tetragonal (P42/nmc) HfO2 with Si on 18.8% of the cation sites (stress-free, one quasi-random Hf26Si6O64 cell) was studied in r²SCAN+rVV10 (remark: the tetragonal cell is distorted, and is tetragonal only on average), where its CN_eff(Si) equals 4.2, its mean bond distance of Si to its bonded neighbours equals 1.684 Å, its CN_eff(Hf) equals 6.3, its mean bond distance of Hf to its bonded neighbours equals 2.115 Å, its CN_eff(O) equals 2.5 and its mean bond distance of O to its bonded neighbours equals 1.958 Å.

Within r²SCAN+rVV10, rs-Al0.75Sc0.25N with 8.33 cation% Zn and 8.33 cation% Si (0 GPa, Al28Sc12Si4Zn4N48 quasirandom supercell, single configuration) is found to have a CN_eff(Si) of 5.8, a mean bond distance of Si to its bonded neighbours of 1.963 Å, a CN_eff(N) of 5.6 and a mean bond distance of N to its bonded neighbours of 2.066 Å.

Within r²SCAN+rVV10, polar orthorhombic (Pca21) ZrO2 with Si on 6.25% of the cation sites (stress-free, one quasi-random Zr30Si2O64 cell) is found to have a CN_eff(Si) of 4.8, a mean bond distance of Si to its bonded neighbours of 1.736 Å, a CN_eff(Zr) of 6.4, a mean bond distance of Zr to its bonded neighbours of 2.131 Å, a CN_eff(O) of 3.0 and a mean bond distance of O to its bonded neighbours of 2.084 Å.

Within r²SCAN+rVV10, tetragonal HfO2:Si (P42/nmc, Si at 6.25% of cations) (epitaxial constraint: polar phase (001), biaxial strain -2%, orientation of lowest energy for this phase, 1 SQS, Hf30Si2O64) (remark: the tetragonal cell is distorted, and is tetragonal only on average) is found to have a CN_eff(Si) of 4.0, a mean bond distance of Si to its bonded neighbours of 1.663 Å, a CN_eff(Hf) of 6.4, a mean bond distance of Hf to its bonded neighbours of 2.115 Å, a CN_eff(O) of 3.0 and a mean bond distance of O to its bonded neighbours of 2.060 Å.

Within r²SCAN+rVV10, orthorhombic antipolar ZrO2 (space group No. 61, Pbca) containing silicon on 6.25% of its cation sites (epitaxial constraint: polar phase (001), biaxial strain +3%, orientation of lowest energy for this phase, 1 SQS, Zr30Si2O64) is found to have a CN_eff(Si) of 3.9, a mean bond distance of Si to its bonded neighbours of 1.674 Å, a CN_eff(Zr) of 6.6, a mean bond distance of Zr to its bonded neighbours of 2.163 Å, a CN_eff(O) of 3.0 and a mean bond distance of O to its bonded neighbours of 2.099 Å.

Within r²SCAN+rVV10, a TiO2/SiO2 superlattice (rutile phase, (100) stacking) (fully relaxed P2/m cell, repeat of 7 + 1 cation layers) (remark: not checked against measurements) is found to have a CN_eff(Si) of 5.8, a largest deviation of Si from its ideal lattice site of 0.00 Å and a largest deviation of O from its ideal lattice site of 0.21 Å.

Within r²SCAN+rVV10, Si-substituted Hf0.5Zr0.5O2 (monoclinic, P21/c) with a Si cation fraction of 6.25% (epitaxial constraint: polar phase (001), biaxial strain -3%, orientation of lowest energy for this phase, 1 SQS, Hf15Zr15Si2O64) (remark: the monoclinic phase is strongly distorted) is found to have a CN_eff(Si) of 4.8, a mean bond distance of Si to its bonded neighbours of 1.731 Å, a CN_eff(Hf) of 6.4, a mean bond distance of Hf to its bonded neighbours of 2.099 Å, a CN_eff(Zr) of 6.3 and a mean bond distance of Zr to its bonded neighbours of 2.110 Å.

centrosymmetric orthorhombic (Pbcn) HfO2 with Si dopants on 3.12% of the metal sites (0 GPa, Hf31SiO64 quasirandom supercell, single configuration) was studied in r²SCAN+rVV10, where its CN_eff(Si) equals 5.8, its mean bond distance of Si to its bonded neighbours equals 1.837 Å, its CN_eff(Hf) equals 5.8, its mean bond distance of Hf to its bonded neighbours equals 2.079 Å, its CN_eff(O) equals 2.9 and its mean bond distance of O to its bonded neighbours equals 2.065 Å.

tetragonal (P42/nmc) Hf0.5Zr0.5O2 doped with Si on 3.12% of the cation sites, plus uncompensated vacancies on 1.56% of the O sites (0 GPa, Zr16Hf15SiO63 quasirandom supercell, single configuration) was studied in r²SCAN+rVV10, where its CN_eff(Si) equals 4.0, its mean bond distance of Si to its bonded neighbours equals 1.674 Å, its CN_eff(Hf) equals 6.5, its mean bond distance of Hf to its bonded neighbours equals 2.131 Å, its CN_eff(Zr) equals 6.5 and its mean bond distance of Zr to its bonded neighbours equals 2.152 Å.

polar orthorhombic (Pca21) ZrO2 with Si on 3.12% of the cation sites (stress-free, one quasi-random Zr31SiO64 cell) was studied in r²SCAN+rVV10, where its CN_eff(Si) equals 4.9, its mean bond distance of Si to its bonded neighbours equals 1.790 Å, its CN_eff(Zr) equals 6.6, its mean bond distance of Zr to its bonded neighbours equals 2.139 Å, its CN_eff(O) equals 3.2 and its mean bond distance of O to its bonded neighbours equals 2.117 Å.